DFT results

According to transition-state theory with Eckart tunneling on ωB97M-V//ωB97X-D3(BJ), the gas-phase protolysis Pt(MeCp)(CH3)2F + HF → Pt(MeCp)(CH3)F2 + CH4 (remark: this method missed its lab check on rates; part of the path wasn't followed, so the barrier may be higher) has a high-pressure-limit log₁₀(reaction efficiency per collision) at 100 °C of -25.8, a high-pressure-limit log₁₀(reaction efficiency per collision) at 200 °C of -21.2, a high-pressure-limit log₁₀(reaction efficiency per collision) at 300 °C of -18.2 and a high-pressure-limit log₁₀(reaction efficiency per collision) at 400 °C of -16.0.
According to transition-state theory with Eckart tunneling on ωB97M-V//ωB97X-D3(BJ), the gas-phase abstraction Ru(MeCp)2 + NH2 → Ru(cyclo[C(CH2)CHCHCHCH])(MeCp) + NH3 (remark: not checked against measurements) has a high-pressure-limit log₁₀(reaction efficiency per collision) at 100 °C of -7.3, a high-pressure-limit log₁₀(reaction efficiency per collision) at 200 °C of -6.8, a high-pressure-limit log₁₀(reaction efficiency per collision) at 300 °C of -6.4 and a high-pressure-limit log₁₀(reaction efficiency per collision) at 400 °C of -6.0.
At the transition-state theory with Eckart tunneling on ωB97M-V//ωB97X-D3(BJ) (ωB97X-V for some structures) level, the gas-phase ligand exchange ReCl5 + BH3 → ReHCl4 + BH2Cl (remark: not checked against measurements; overstated, as the saddle lies below the reactants; strong spin-orbit coupling is left out) shows a high-pressure-limit log₁₀(reaction efficiency per collision) at 100 °C of -2.3, a high-pressure-limit log₁₀(reaction efficiency per collision) at 200 °C of -2.4, a high-pressure-limit log₁₀(reaction efficiency per collision) at 300 °C of -2.5 and a high-pressure-limit log₁₀(reaction efficiency per collision) at 400 °C of -2.5.
According to transition-state theory with Eckart tunneling on ωB97M-V//ωB97X-D3(BJ), the metathesis reaction InH2F + SiH4 → InH3 + SiH3F in the gas phase (remark: not checked against measurements; overstated, as the saddle lies below the reactants) has a high-pressure-limit log₁₀(reaction efficiency per collision) at 100 °C of -4.4, a high-pressure-limit log₁₀(reaction efficiency per collision) at 200 °C of -4.2, a high-pressure-limit log₁₀(reaction efficiency per collision) at 300 °C of -4.0 and a high-pressure-limit log₁₀(reaction efficiency per collision) at 400 °C of -3.9.